Task: estimate the LAK ΔSCF on r2SCAN geometries result for an O atom (neighbours Ga at 1.86 Å (which has 4 O), Ga at 2.10 Å (4 O), In at 2.16 Å (6 O), In at 2.23 Å (6 O); 2.35 Å from the defect) at interstitial H (charge -1; as H on metal; nearest metals Ga at 1.7 Å, Ga at 1.8 Å, Ga at 2.5 Å, In at 2.8 Å and Ga at 3.2 Å) in amorphous InGaZnO4 (cooled at 270 K/ps) (remark: not checked against measurements; a learned potential made the glass; usually not the lowest form at this charge; includes a lasting rearrangement of the glass; without the cell's charged background, about 0.2 eV higher per unit of positive charge).
Answer: O 1s core-level shift (CLS) from the mean O binding energy in the pristine film 0.45 eV

Task: estimate the r2SCAN ΔSCF result for a random atom in amorphous In-Zn oxide (In:Zn = 1:5) (defect-free) (remark: not checked against measurements; a learned potential made the glass).
Answer: XPS binding-energy shift of O 1s from the oxygen average in the defect-free film (highest value among 16 sites) 0.65 eV, site-to-site variation (1σ) in the O 1s core-level shift across 16 sites 0.33 eV, ΔBE(O 1s) vs. the defect-free film's O mean, avg. of the 3 sites bonded to 2 In + 2 Zn -0.25 eV, ΔBE(O 1s) vs. the defect-free film's O mean, avg. of the 7 sites bonded to 1 In + 3 Zn 0.20 eV, average O 1s binding energy shift of the 5 O atoms coordinated by 4 Zn, with respect to the O average in the defect-free film 0.01 eV and mean Zn 2p core-level binding-energy shift over 4 sites (relative to the Zn mean in the defect-free film) 0.06 eV

Task: estimate the r2SCAN ΔSCF on r2SCAN+rVV10 geometries result for an O atom (in CO; bonded to C) of reacted CO (inserted into a surface Si-N bond) on a-Si3N4 surface at coverages of 4.3 nm⁻² for NH2 and 4.3 nm⁻² for NH (at a coverage of 0.86/nm²) (remark: not checked against measurements; one small patch, and a learned potential made the glass; the surface is metastable, as it has a lower form; other products may be lower).
Answer: chemical shift ΔE_b of the oxygen 1s binding energy relative to oxygen bonded to carbon in CO vapour -7.83 eV, O 1s CLS in the initial-state approximation, relative to O bonded to C in isolated CO molecules -4.48 eV and O 1s core-level shift minus its initial-state part, relative to O bonded to C in gas-phase CO -3.35 eV

Q: What does HSE06 ΔSCF on r2SCAN geometries give for an O atom (of a hydroxyl; neighbours Zn at 2.00 Å (which has 4 O), In at 2.21 Å (5 O), In at 2.27 Å (6 O); H at 0.971 Å; 0.97 Å from the defect) at interstitial H (charge +1; as a hydroxyl; nearest metals Zn at 2.2 Å, Ga at 2.5 Å, In at 2.6 Å, In at 2.9 Å and In at 2.9 Å) in a-In–Ga–Zn–O with cation ratio In:Ga:Zn = 3:1:2 (remark: a learned potential made the glass; without the cell's charged background, about 0.2 eV higher per unit of positive charge)?
A: The O 1s core-level shift (CLS) from the mean O binding energy in the pristine film is 1.68 eV.

Task: estimate the LAK ΔSCF on r2SCAN geometries result for an O atom (neighbours Zn at 1.99 Å (which has 3 O), In at 2.07 Å (6 O), In at 2.19 Å (6 O), In at 2.47 Å (7 O); 2.87 Å from the defect) at interstitial H (charge -1; as H on metal; nearest metals Zn at 1.6 Å, Zn at 1.7 Å, In at 2.6 Å, In at 2.7 Å and In at 3.5 Å) in amorphous In-Ga-Zn oxide (In:Ga:Zn = 3:1:1) (remark: not checked against measurements; a learned potential made the glass; usually not the lowest form at this charge; includes a lasting rearrangement of the glass; without the cell's charged background, about 0.2 eV higher per unit of positive charge).
Answer: O 1s core-level shift (CLS) from the mean O binding energy in the pristine film -0.60 eV

Task: estimate the HSE06 ΔSCF result for an O atom (bonded to 1 H at 1.00 Å and 2 Si at 1.75 to 1.78 Å; bonded to the added H; 0.9 Å into the amorphous SiO2 from the interface at the Si face (0001) of 4H-SiC) at a regular C-C bond with added H (charge +1; 0.2 Å into the 4H-SiC from the interface at the Si face (0001) of 4H-SiC) in a stack of SiO2/4H-SiC (polar faces, model 4) (remark: atoms' shifts narrowly missed their lab check; one small model of the interface; the passivant doesn't stay bonded at the defect).
Answer: O 1s chemical shift relative to the same atom in the absence of the defect 3.19 eV

Task: estimate the r2SCAN ΔSCF result for an O atom (of a hydroxyl; neighbours In at 2.09 Å (which has 5 O), Zn at 2.21 Å (5 O), In at 2.24 Å (6 O); H at 1.005 Å; 1.0 Å from the defect) at interstitial H (charge +1; as a hydroxyl; nearest metals In at 2.5 Å, In at 2.7 Å, In at 2.7 Å, Zn at 2.8 Å and Zn at 2.9 Å) in amorphous In-Zn oxide (In:Zn = 1:1) (remark: a learned potential made the glass; includes a lasting rearrangement of the glass; without the cell's charged background, about 0.2 eV higher per unit of positive charge).
Answer: O 1s core-level shift (CLS) from the mean O binding energy in the pristine film 1.46 eV

Task: estimate the r2SCAN ΔSCF on r2SCAN+rVV10 geometries result for an O atom (in CHO2; bonded to C, and to Ta of the surface; one of 2 alike) of reacted HCOOH (split into CHO2 (on Ta) and H (on N)) on clean (100) facet of the cubic polymorph of TaN (distorted structure) (at a coverage of 0.65/nm²) (remark: not checked against measurements; the thin slab distorts; the surface is metastable, as it has a lower form; the slab is probably too thin, so it may be 0.4 eV off; other products may be lower).
Answer: O 1s binding energy shift relative to O bonded to C in gas-phase HCOOH (work function of the adsorbate-free surface added) -2.97 eV, initial-state term of ΔE_B(O 1s) relative to O attached to C in HCOOH gas, after adding the work function Φ of the adsorbate-free surface 0.63 eV and final-state contribution to the O 1s core-level shift relative to O bonded to C in gas-phase HCOOH, with the work function of the adsorbate-free surface added -3.60 eV

Task: estimate the RPBE ΔSCF on r2SCAN+rVV10 geometries result for an O atom (in C5MoO5; bonded to C; 3.6 Å above the adsorbate-free surface's top heavy atom; one of 2 alike) of reacted Mo(CO)6 (split into C5MoO5 (on Mo and O) and CO (on Mo)) on 0.5 ML O(3-fold hollow)/Mo(110)-(2×1) (at a coverage of 0.89/nm²) (remark: not checked against measurements; other products may be lower).
Answer: O 1s XPS chemical shift (work function of the adsorbate-free surface added) from O bound to C in gas-phase molybdenum hexacarbonyl -2.02 eV

Q: What does r2SCAN ΔSCF on r2SCAN+rVV10 geometries give for an O atom (bonded to C, and to Al of the surface) of intact adsorbed acetic acid on bare NiAl(110) (coverage 1.08 per nm²) (remark: not checked against measurements; at best metastable, as a reacted form is lower)?
A: The O 1s binding energy shift relative to O bonded to C in gas-phase AcOH (work function of the adsorbate-free surface added) is -0.59 eV, the initial-state term of ΔE_B(O 1s) relative to O attached to C in AcOH gas, after adding the work function Φ of the adsorbate-free surface is 2.38 eV and the final-state contribution to the O 1s core-level shift relative to O bonded to C in gas-phase AcOH, with the work function of the adsorbate-free surface added is -2.97 eV.

Q: What does PBEsol ΔSCF on r2SCAN geometries give for Y on Si's site in α-quartz SiO2 (P3221) (charge -1, atom: O with 1 Si at 1.57 Å and 1 Y at 2.09 Å, 2.1 Å from the defect) (remark: such values missed their lab check)?
A: The O 1s BE shift vs. pristine crystal is -2.82 eV.

Q: What does HSE06 ΔSCF on r2SCAN geometries give for an O atom (neighbours Ga at 1.81 Å (which has 4 O), Zn at 1.95 Å (4 O), In at 2.28 Å (4 O); 3.19 Å from the defect) at an O vacancy (charge 0; the missing O was bonded to 1 In and 2 Ga; nearest metals Ga at 1.4 Å, In at 1.7 Å, Ga at 2.9 Å, Zn at 3.3 Å and Ga at 3.4 Å) in a-In–Ga–Zn–O with cation ratio In:Ga:Zn = 1:2:1 (remark: not checked against measurements; a learned potential made the glass)?
A: The O 1s core-level shift (CLS) from the mean O binding energy in the pristine film is -0.94 eV.

Q: What does r2SCAN ΔSCF on HSE06 geometries give for an O atom (bonded to 2 Si at 1.65 to 1.67 Å with an angle of 145°; 3.5 Å from the defect's centre; 1.2 Å into the amorphous SiO2 from the Si/SiO2 interface at the channel's lower face) at a Si dangling bond (backed by three Si) (charge +1; 0.8 Å into the Si from the Si/SiO2 interface at the channel's lower face) in a stack of HfO2/nitrided SiO2 on Si(001) (remark: atoms' shifts narrowly missed their lab check; one small model of the interface)?
A: The ΔBE of O 1s (reference: mean line inside the a-SiO2 on top of the channel, defect absent) is -0.33 eV.

Q: What does HSE06 ΔSCF give for an O atom (bonded to 3 Al at 1.74 to 1.88 Å; 2.7 Å from the defect's centre; 2.9 Å into the amorphous Al2O3 from the interface at the Ga face (0001) of GaN) at an O vacancy (charge 0; 4.8 Å into the amorphous Al2O3 from the interface at the Ga face (0001) of GaN) in a stack of Al2O3 on GaN(0001) (remark: atoms' shifts narrowly missed their lab check; one small model of the interface; the glass has partly ordered)?
A: The O 1s chemical shift relative to the same atom in the absence of the defect is -0.28 eV.

Q: What does PBEsol ΔSCF on r2SCAN+rVV10 geometries give for an O atom (in C2H3O2; bonded to C, and to Hf of the surface) of reacted acetic acid (split into C2H3O2 (on Hf) and H (on O)) on hydroxylated monoclinic HfO2(-111), with 2.3 terminal OH, 2.3 bridging OH and 2.3 H2O per nm² (coverage 0.76 per nm²) (remark: not checked against measurements; other products may be lower)?
A: The chemical shift ΔE_b of the oxygen 1s binding energy relative to oxygen bonded to carbon in AcOH vapour is -1.58 eV.

Q: What does r2SCAN ΔSCF give for an O atom (of a hydroxyl; neighbours In at 2.18 Å (which has 6 O), In at 2.19 Å (6 O), In at 2.27 Å (5 O); H at 0.984 Å; 0.98 Å from the defect) at interstitial H (charge +1; as a hydroxyl; nearest metals In at 2.3 Å, In at 2.5 Å, In at 2.6 Å, Ga at 2.6 Å and In at 3.2 Å) in a-In–Ga–Zn–O with cation ratio In:Ga:Zn = 5:1:3 (remark: a learned potential made the glass; without the cell's charged background, about 0.2 eV higher per unit of positive charge)?
A: The O 1s core-level shift (CLS) from the mean O binding energy in the pristine film is 2.03 eV.

Q: What does PBEsol ΔSCF on HSE06 geometries give for an O atom (bonded to 3 Hf at 2.06 to 2.15 Å; 3.7 Å from the defect's centre; 2.6 Å into the amorphous HfO2 from the interface) at an O vacancy (charge 0; 4.2 Å into the amorphous HfO2 from the interface) in a stack of Si(001) with an overlayer of HfO2 (remark: atoms' shifts narrowly missed their lab check; one small model of the interface)?
A: The O 1s chemical shift relative to the same atom in the absence of the defect is -0.08 eV, the initial-state contribution to the O 1s core-level shift relative to the same atom without the defect is 0.01 eV and the final-state contribution to the O 1s core-level shift relative to the same atom without the defect is -0.09 eV.

Q: What does HSE06 ΔSCF give for an O atom (bonded to 2 Al at 1.73 to 1.78 Å and 1 Zn at 1.91 Å; 2.9 Å from the defect's centre; 0.8 Å into the amorphous Al2O3 from the interface) at an O vacancy with added 2 H (charge +2; 0.1 Å into the amorphous Al2O3 from the interface) in a stack of a-Al2O3-coated a-InGaZn4O7 (remark: atoms' shifts narrowly missed their lab check; one small model of the interface; includes a wider rearrangement of the stack; atoms move off their sites)?
A: The O 1s chemical shift relative to the same atom in the absence of the defect is 0.77 eV.

Q: What does HSE06 ΔSCF on r2SCAN geometries give for the hafnium–vacancy complex (Hf_In–V_In) in bixbyite In2O3 (Ia-3) (charge -2, on the In site with 6 O at 2.18 Å and the In site with 6 O at 2.13 to 2.23 Å, atom: O with 3 In at 2.04 to 2.13 Å, 2.5 Å from the defect) (remark: such values missed their lab check)?
A: The O 1s BE shift vs. pristine crystal is -1.54 eV.

Q: What does PBEsol ΔSCF on r2SCAN geometries give for the hydrogen–oxygen complex (H_i–O_i) in beta-Ga2O3 (C2/m) (charge -1, atom: O with 1 H at 0.99 Å, 3 Ga at 1.90 to 2.14 Å and 4 O at 2.29 to 2.39 Å, part of the defect) (remark: such values missed their lab check)?
A: The O 1s core-level binding energy shift relative to the average over O sites in the perfect crystal is -0.83 eV.

Task: estimate the r2SCAN ΔSCF result for the aluminum–sodium complex (Al_Zn–Na_Zn) in ZnO (charge 0, atom: O with 1 Al at 1.75 Å, 2 Zn at 1.98 to 1.99 Å and 1 Na at 2.23 Å, 1.7 Å from the defect) (remark: such values missed their lab check).
Answer: O 1s BE shift vs. pristine crystal 0.12 eV, initial-state component of the oxygen 1s XPS chemical shift, referenced to the defect-free host -0.35 eV and final-state relaxation contribution to the O 1s BE shift from the perfect-lattice value 0.47 eV

Task: estimate the LAK ΔSCF on r2SCAN geometries result for a hydroxyl's O at interstitial H (charge -1; with two electrons trapped on metals) in amorphous Ga-Zn oxide (Ga:Zn = 1:5) (remark: a learned potential made the glass; without the cell's charged background, about 0.2 eV higher per unit of positive charge; some sites may ionize in a larger cell; most sites include a lasting rearrangement of the glass; most sites are probably less stable than at charge +1).
Answer: mean O 1s core-level binding-energy shift over 8 sites (relative to the O mean in the defect-free film) 1.42 eV, lowest O 1s core-level shift among 8 sites, relative to the mean O 1s binding energy of the defect-free film 0.53 eV and XPS binding-energy shift of O 1s from the oxygen average in the defect-free film (highest value among 8 sites) 2.09 eV

Q: What does PBEsol ΔSCF on HSE06 geometries give for an O atom (bonded to 4 Zr at 2.16 to 2.34 Å; 2.4 Å into the monoclinic ZrO2 from the interface) in a stack of amorphous SiO2 with a monoclinic ZrO2(001) overlayer (remark: atoms' shifts narrowly missed their lab check; one small model of the interface)?
A: The O 1s XPS chemical shift from the mean line in the interior of the monoclinic ZrO2 layer is 0.22 eV, the initial-state part of the O 1s shift (relative to the mean line inside the monoclinic ZrO2) is 0.18 eV and the final-state (screening) part of the O 1s shift (relative to the mean line inside the monoclinic ZrO2) is 0.04 eV.

Q: What does r2SCAN ΔSCF on HSE06 geometries give for an O atom (bonded to 2 Si at 1.59 to 1.74 Å with an angle of 125°; 3.4 Å from the defect's centre; 1.4 Å into the amorphous SiO2 from the interface) at an O vacancy with added F (charge -1; 3.8 Å into the amorphous SiO2 from the interface) in a stack of Si0.75Ge0.25(001)/SiO2 heterostructure with the Si0.75Ge0.25 epitaxially strained to Si (remark: atoms' shifts narrowly missed their lab check; one small model of the interface; the alloy is an ordered stand-in)?
A: The O 1s chemical shift relative to the same atom in the absence of the defect is -1.22 eV.

Q: What does LAK ΔSCF on r2SCAN geometries give for an O atom (of a hydroxyl; neighbours Ga at 2.04 Å (which has 5 O), Ga at 2.07 Å (5 O), Zn at 2.13 Å (5 O); H at 0.974 Å; 0.97 Å from the defect) at interstitial H (charge +1; as a hydroxyl; nearest metals Ga at 2.3 Å, Zn at 2.4 Å, Ga at 2.5 Å, Ga at 2.9 Å and In at 3.3 Å) in a-In–Ga–Zn–O with cation ratio In:Ga:Zn = 2:1:2 (remark: a learned potential made the glass; includes a lasting rearrangement of the glass; without the cell's charged background, about 0.2 eV higher per unit of positive charge)?
A: The O 1s core-level shift (CLS) from the mean O binding energy in the pristine film is 2.07 eV.

Q: What does r2SCAN ΔSCF give for an O atom (of a hydroxyl; neighbours Ga at 1.86 Å (which has 4 O), Ga at 1.96 Å (5 O); H at 0.989 Å; 0.99 Å from the defect) at interstitial H (charge -1; as a hydroxyl; nearest metals Ga at 2.4 Å, Ga at 2.4 Å, Ga at 2.4 Å, Ga at 2.5 Å and Ga at 2.8 Å) in a-In–Ga–Zn–O with cation ratio In:Ga:Zn = 1:4:1 (remark: a learned potential made the glass; it may ionize in a larger cell; metals trap two of the electrons, and in HSE06 such forms are almost never as stable as charge +1; without the cell's charged background, about 0.2 eV higher per unit of positive charge)?
A: The O 1s core-level shift (CLS) from the mean O binding energy in the pristine film is 1.34 eV.

Task: estimate the HSE06 ΔSCF on r2SCAN geometries result for O on As's site next to interstitial H in zinc-blende GaAs (F-43m) (charge 0, atom: O with 3 Ga at 1.99 Å, part of the defect) (remark: such values missed their lab check; one k-point can split like atoms by about 0.3 eV).
Answer: O 1s core-level binding energy shift relative to substitutional O on the As site in charge state +1 -0.48 eV

Q: What does r2SCAN ΔSCF on HSE06 geometries give for an O atom (bonded to 3 Ga at 1.78 to 1.94 Å; 2.9 Å from the defect's centre; 1.3 Å into the β-Ga2O3 from the interface) at an O vacancy with added F (charge +1; 1.1 Å into the β-Ga2O3 from the interface) in a stack of a-Al2O3/β-Ga2O3(-201) (remark: atoms' shifts narrowly missed their lab check; one small model of the interface; the glass has partly ordered)?
A: The O 1s chemical shift relative to the same atom in the absence of the defect is 0.57 eV.

Q: What does r2SCAN ΔSCF on HSE06 geometries give for an O atom (bonded to 1 Si at 1.62 Å and 1 Hf at 1.97 Å with an angle of 132°; 2.4 Å from the defect's centre; 1.5 Å into the amorphous SiO2 from the interface) at interstitial H (charge -1; 2.3 Å into the amorphous SiO2 from the interface) in a stack of amorphous HfO2 on amorphous SiO2 (remark: atoms' shifts narrowly missed their lab check; one small model of the interface)?
A: The O 1s chemical shift relative to the same atom in the absence of the defect is -2.31 eV.

Q: What does PBEsol ΔSCF on HSE06 geometries give for an O atom (bonded to 1 Si at 1.71 Å and 2 Al at 1.84 to 2.07 Å; 4.3 Å from the defect's centre; 0.9 Å into the amorphous Al2O3 from the interface) at an O vacancy (charge +2; 0.5 Å into the amorphous SiO2 from the interface) in a stack of a-Al2O3-coated a-SiO2 (remark: atoms' shifts narrowly missed their lab check; one small model of the interface)?
A: The core-level shift (CLS) of O 1s from its mean binding energy inside the pristine (defect-free) amorphous Al2O3 is 2.09 eV, the O 1s ΔBE (initial-state part, ref. mean BE inside a-Al2O3 without the defect) is 2.17 eV and the screening contribution to the O 1s binding-energy shift with respect to the average inside the a-Al2O3 without the defect is -0.08 eV.

Q: What does HSE06 ΔSCF give for an O atom (bonded to 3 Al at 1.76 to 1.87 Å; 4.9 Å into the amorphous Al2O3 from the interface) in a stack of orthorhombic HfO2(100) film on an amorphous Al2O3 substrate (remark: atoms' shifts narrowly missed their lab check; one small model of the interface; the band offset between the layers probably has the wrong sign)?
A: The ΔE_B(O 1s) relative to the average in the orthorhombic HfO2 interior is 0.25 eV.

Q: What does PBEsol ΔSCF on r2SCAN+rVV10 geometries give for an O atom (in C8H10O2Ru; bonded to C; one of 2 alike) of the adsorbed product of the step Ru(dmbd)(CO)3 → Ru(dmbd)(CO)2* + CO* (dmbd = 2,3-dimethylbutadiene) on bare Al(111) (coverage 0.91 per nm²) (remark: not checked against measurements; the product may have lower forms)?
A: The ΔBE(O 1s) vs. O bonded to C in Ru(dmbd)(CO)3(g) (adsorbate-free surface work function added) is -2.24 eV.